PBEsol on rescaled r²SCAN geometries predicts that a free-standing [110] nanowire (d = 0.78 nm) of tantalum nitride (TaN) in No. 225 (Ta7N7 per period, 14 atoms in total) (remark: not checked against measurements) has a formation energy per atom relative to the parent bulk crystal at 0 K of 0.779 eV per atom and an effective surface energy γ_eff at 0 K (excess energy per nominal area) of 2.31 J/m². RPBE on rescaled r²SCAN geometries predicts that a free-standing 0.56 nm diameter [111] nanowire of OsSi in Pm-3m (10 atoms per repeat, as Os5Si5) (remark: not checked against measurements; partly reconstructed from the ideal cut) has a formation energy per atom relative to the parent bulk crystal at 0 K of 1.284 eV per atom and an effective surface energy γ_eff at 0 K (excess energy per nominal area) of 2.24 J/m². DFT-PBEsol predicts that an unsupported (110) film with a thickness of 1.84 nm, made of nickel (Ni) in No. 225 (15-layer slab) (remark: not checked against measurements) has a formation energy per atom relative to the parent bulk crystal at 0 K of 0.190 eV per atom and an effective surface energy γ_eff at 0 K (excess energy per nominal area) of 2.70 J/m².